KSn3P3 (space group Pnma), -1.2% [010] uniaxial strain by GGA-PBE -> conduction-band effective mass 0.34 m_0
BaPbTi2O6 (space group Amm2), under 9 GPa by GGA-PBEsol -> conduction-band effective mass 0.62 m_0
Cu2GaAlO4 (space group P-3m1), +1% uniaxial strain along [11-20] by GGA-PBE -> conduction-band effective mass 0.55 m_0
CdAlS2Cl (space group P2/m) by GGA-PBE -> conduction-band effective mass 0.26 m_0
Hf2ZrTiO8 (space group C222), under biaxial strain of +0.5% in the (001) plane by GGA-PBE -> conduction-band effective mass 0.90 m_0
CaMg2PBi (space group P3m1), under biaxial strain of +2.4% in the (11-20) plane by LAK -> conduction-band effective mass 0.40 m_0
Zn4Te2SSe (space group Amm2), under 6 GPa by GGA-PBEsol -> conduction-band effective mass 0.14 m_0
Na2In2O3Se (space group Imm2) by PBE+D3(BJ) (remark: doubtful: the gap is so narrow that the bands may be inverted) -> conduction-band effective mass 0.10 m_0
WMo3S8 (space group Imm2), under biaxial strain of +2% in the (010) plane by PBE+D3(BJ) -> conduction-band effective mass 0.63 m_0
LaScO3 (lanthanum scandate) (space group P-3m1) by r²SCAN -> conduction-band effective mass 1.58 m_0
MgHgZnTe3 (space group C222) by GGA-PBEsol -> conduction-band effective mass 0.07 m_0
Tl2CdSnTe4 (space group I-42m), +1.5% [110] uniaxial strain by LDA (remark: doubtful) -> conduction-band effective mass 0.17 m_0
Ba6TiSiO10 (space group I-42m) by GGA-PBEsol -> conduction-band effective mass 1.68 m_0
CdZn3Te4 (space group Cm), under 12 GPa by GGA-PBE -> conduction-band effective mass 0.23 m_0
Mg4SnSiO8 (space group F-43m) by PBEsol+U -> conduction-band effective mass 0.33 m_0
Sr2HfTiO6 (space group P4/mmm) by PBE+U -> conduction-band effective mass 0.65 m_0
CdMg2ZnS3Se (space group Cm), under biaxial strain of +2.4% in the (001) plane by r²SCAN -> conduction-band effective mass 0.22 m_0
RbAgI2 (space group P-3m1), keeping the RbAgBr2 lattice by r²SCAN -> conduction-band effective mass 0.47 m_0
Hf2SnGeO8 (space group Cmmm) by GGA-PBEsol -> conduction-band effective mass 0.34 m_0
Cd5S4Se (space group Imm2), +2.4% uniaxial strain along [001], other dimensions held by GGA-PBEsol -> conduction-band effective mass 0.09 m_0
Cs2BaSi4 (space group Ima2) by r²SCAN+D4 -> conduction-band effective mass 0.96 m_0
2H-tungsten diselenide, under biaxial strain of -3% in the (0001) plane by GGA-PBEsol -> conduction-band effective mass 0.36 m_0
SrFBr (space group P4/nmm), keeping the SrFCl lattice by LDA (VWN) -> conduction-band effective mass 0.46 m_0
Sn2Ge2Se3Te (space group Pm) by rev-vdW-DF2 -> conduction-band effective mass 0.29 m_0
8H-silicon carbide, +1.5% (0001) biaxial strain, out-of-plane dimension fixed by PBE+D3(BJ) -> conduction-band effective mass 0.38 m_0; vs observed: unstrained SiC (α, wurtzite, P63mc): electron mass 0.6 m_e
beta-cuprous mercuric iodide, under biaxial strain of -2.4% in the (100) plane by GFN1-xTB (tight binding) -> conduction-band effective mass 0.21 m_0
MgCdGa4O8 (space group F-43m), -2% uniaxial strain along [110] by GGA-PBEsol -> conduction-band effective mass 0.24 m_0
NaH2AlCO5 (space group Imma), -2% [001] uniaxial strain by GGA-PBEsol (remark: doubtful) -> conduction-band effective mass 1.70 m_0
InAl2P2As (space group P3m1) by LDA -> conduction-band effective mass 0.34 m_0
elpasolite cesium sodium yttrium chloride, under 0.5 GPa by r²SCAN -> conduction-band effective mass 1.38 m_0
Al5NP3As (space group Cm) by GGA-PBE -> conduction-band effective mass 0.20 m_0
Zr2S3Se, 2D sheet, keeping the Sn2S3Se lattice by GGA-PBEsol -> conduction-band effective mass 0.45 m_0